First-principles data

Task: estimate the r2SCAN+D3(BJ)+SOC result for AlBNP (P-6m2) (remark: without LO-TO splitting).
Answer: highest phonon wavenumber at q = 0 (without LO–TO splitting) 1046 cm⁻¹